Computed values

YTiTaO6 [P-31c] was studied in SevenNet-l3i5 (machine-learned potential), where its G_VRH equals 70.36 GPa, its Young's modulus (Voigt–Reuss–Hill average) equals 182.7 GPa, its single-crystal elastic constant C11 equals 297.2 GPa, its single-crystal elastic constant C12 equals 136.9 GPa, its single-crystal elastic constant C13 equals 97.74 GPa and its single-crystal elastic constant C33 equals 171.6 GPa.
Within MACE-MPA-0 (machine-learned potential), Ir₃Pb₄ [R3̄m] is found to have a lowest zone-center optical phonon frequency (negative if imaginary) of 56.10 cm-1.
C₁₀H₂F₄O₂S [P1̄] (P = 4 GPa) was studied in rVV10, where its lowest zone-center optical phonon frequency (negative if imaginary) equals 74.21 cm-1.
Within r2SCAN+D3(BJ), CCl₃F₃Ge [C2/m] (uniaxially strained by +2% along [100]) is found to have an atomic volume of 22 Å³/atom.
V₃Co₂ [P4/mmm] was studied in EV93, where its near-Fermi-level density of states (DOS, window half-width ≈ 0.2 eV) equals 0.963 states/eV per atom, its spin polarization near the Fermi level equals 56.17 % and its highest spin magnetic moment among all atomic sites equals 1.320 μB.
Within AM05, CsBrF₂ [R3̄m] is found to have an atomic volume of 33 Å³/atom.
Within PBEsol, MnFe₄Co₄Ni [P4mm] (at the lattice parameters of MnFe₄Pt₄Ni) is found to have a near-Fermi-level density of states (DOS, window half-width ≈ 0.2 eV) of 1.177 states/eV per atom, a spin polarization near the Fermi level of -66.56 % and a highest spin magnetic moment among all atomic sites of 3.524 μB.
Within WC, BaLa₂SnO₆ [R3̄] is found to have a lowest zone-center optical phonon frequency (negative if imaginary) of 82.01 cm-1.
Within PBEsol, MnRu₂PtNi₄ [P4/mmm] is found to have a net magnetic moment μ of 0.2 Bohr magnetons per atom.
TiTa₃C₄ [C2/m] was studied in MACE-MPA-0 (machine-learned potential), where its atomic volume equals 11 Å³/atom.
Within PBEsol, La₃Cu [Pnma] is found to have an atomic volume of 29 Å³/atom.
Within PBEsol, Sr₂SnPtO₆ [Fm3̄m] (remark: without LO-TO splitting) is found to have a maximum zone-center phonon frequency (no LO-TO splitting) of 822 cm-1.
In₄PAsSb₂ [Aem2] was studied in PET-OMAD-S (machine-learned potential), where its bulk modulus B0 equals 48 GPa.
Within MEAM (force field), Pt₅Cu [Cmmm] is found to have an atomic volume of 15 Å³/atom.
Within r²SCAN, hexagonal lanthanum(III) oxide [P3̄m1] (under +3.6% shear between [0001] and [11̄00]) is found to have an E(ε) − E(0) of 4.349 meV per atom and a shear stress of 2.371 GPa.
Within BEEF-vdW, Pt4Ni5 [I4/mmm] (+1.6% biaxial strain in the (001) plane) is found to have a calculated energy gap of 0.0 eV.